DFT results

HSE06 (relaxed in HSE06) run on O vacancy with two H inside, in amorphous GaZnO (cation ratio Ga:Zn = 1:2), average over sites (remark: a learned potential made the glass; not checked against measurements) finished: lowest elementary-step migration energy of metal-bound H to another metal, charge 0 = 0.63 eV, lowest single-hop activation energy E_a for hydroxyl formation by one of two metal-bound H, the other staying on a metal (charge 0) = 1.52 eV, lowest single-step barrier for H2 formation from two metal-bound H atoms in charge state 0 = 1.55 eV
optB88-vdW//rev-vdW-DF2 run on CH3CH2OH* + Br* -> CH3CH2O* + HBr* on Mo (110) (remark: the same calculation in rev-vdW-DF2 missed its lab check) finished: activation energy relative to the separately adsorbed reactants = 1.27 eV
transition-state theory on ωB97M-V//r2SCAN+rVV10 run on SiOCH, modeled as methylated amorphous SiO2 with 2.8 Si-CH3 and 1.4 OH per nm², bis(ethylbenzene)molybdenum adsorbed, A = 1.45 nm², P = 10 Pa (remark: not checked against measurements; one patch of a glass that a learned potential made; the slab may have a lower form) finished: lg θ_eq for molecular adsorption at 250 °C, with no reactions considered = -5.9
LAK with a full core hole on r2SCAN geometries run on amorphous multicomponent oxide with In, Ga and Zn cations in a mole ratio of 1:1:2, O atom (neighbours Ga at 1.86 Å (which has 4 O), In at 2.08 Å (5 O), In at 2.09 Å (5 O)), melt-quench model no. 3, without defects, 1 eV smearing, energy calibration from the experimental ZnO peak position (remark: such values missed their lab check; a learned potential made the glass) finished: X-ray absorption onset E_onset at the O K edge (0.25 Mb criterion) = 532.31 eV, O K-edge XAS centroid (528–548 eV) = 538.13 eV, energy position E_max of the only O K-edge XAS maximum = 533.9 eV
HSE06 hybrid DFT run on Si3N4/Si(001), Si atom (bonded to 3 N at 1.69 to 1.78 Å and 1 Si at 2.31 Å; 2.5 Å from the defect's centre; 1.2 Å into the amorphous Si3N4 from the interface) at an N vacancy (charge -1; 3.3 Å into the amorphous Si3N4 from the interface) in a stack (remark: one small model of the interface) finished: ground-state intrinsic atomic orbital (IAO) charge on the silicon atom = 1.08 e
PBE0-D3(BJ) run on the gas-phase reaction Zr(MeCp)2Me(OMe) + H2O → Zr(MeCp)2Me(OH) + MeOH (remark: not checked against measurements) finished: reaction enthalpy at 298 K = 12.8 kJ/mol, reaction entropy at 298 K and 1 bar = 13 J/(mol K)
HSE06 + Boltzmann transport with a constant mean free path run on TiRe (space group Pm-3m), r2SCAN structure (remark: the same calculation in r2SCAN missed its lab check) finished: apparent carrier concentration from the magnitude of the mean Hall coefficient at 295 K = 3.55 ×10²² cm⁻³, Hall-effect mobility at 295 K per nm of carrier mean free path = 2.80 cm²/Vs
harmonic transition-state theory on r2SCAN+rVV10//rev-vdW-DF2 run on reaction Rh(acac)3* + O* → Rh(CH3C(O)CHC(CH2)O)(acac)2* + OH* on Rh(111) precovered with 5.1 O per nm², 1.57 nm² cell, acac: acetylacetonate (remark: the same calculation in rev-vdW-DF2 missed its lab check on clean surfaces' barriers; the slab's lower magnetic state isn't used; may be too fast, as any rise to the separated fragments isn't counted) finished: log10(k_f/s⁻¹) at 200 °C, per site at unit coverages = 0.2, log10(k_f/s⁻¹) at 300 °C, per site at unit coverages = 2.6, log10(k_f/s⁻¹) at 400 °C, per site at unit coverages = 4.2
r2SCAN-D4//ωB97X-D3(BJ) run on unimolecular decomposition of CFI2(g) to CI2(g) and F(g) (remark: not checked against measurements) finished: BDE at 0 K = 4.45 eV
r2SCAN+rVV10//rev-vdW-DF2 run on layer of N(CH3)2 adsorbed on the silicon-terminated (10-11) face of hexagonal-phase MoSi2, slab cell with a surface area of 1.07 nm² (remark: not checked against measurements) finished: average formation energy ΔE_form per adsorbed species at 0.9 adsorbates/nm², with gaseous CH4, NH3 and H2 as references = 0.92 eV, average formation energy ΔE_form per adsorbed species at 1.9 adsorbates/nm², with gaseous CH4, NH3 and H2 as references = 1.02 eV, average formation energy ΔE_form per adsorbed species at 2.8 adsorbates/nm², with gaseous CH4, NH3 and H2 as references = 1.15 eV
optB88-vdW//rev-vdW-DF2 run on SiFCH3/t-WSi2(112) (Si-terminated) (remark: the same calculation in rev-vdW-DF2 missed its lab check) finished: formation energy ΔE_f with respect to gaseous CH4, SiH4, HF and H2 = -1.66 eV
rev-vdW-DF2//r2SCAN+rVV10 run on NH2/NH-terminated amorphous Si3N4 (4.3 NH2/nm², 4.3 NH/nm²), reaction [CH3O3S]* + MoCl5 → Cl* + [CH3O3S]MoCl4 at a full inhibitor layer of methanesulfonic acid (bound by MeSO3H + NH2* → CH3SO3* + NH3; 3.4 per nm²), less one molecule per cell,, in-plane cell area 1.16 nm² (remark: not checked against measurements; from a constrained structure, not a true saddle; its edge-sharing tetrahedra may be unusually reactive; one patch of a glass that a learned potential made; the slab has a lower form) finished: ΔE_TS (vs. separated reactants) = 1.96 eV, activation barrier from the adsorbed state = 2.88 eV